DFT results

RPBE run on interstitial C at the asymmetric 64° grain boundary (8 -9 1 12)/(3 2 -5 -18) in hcp Ru, site ranked 9 of 106 from the most stable by a learned potential, 0.8 solute atoms per nm² (remark: not checked against measurements) finished: segregation energy from its most stable site in bulk Ru (negative if bound) = -1.25 eV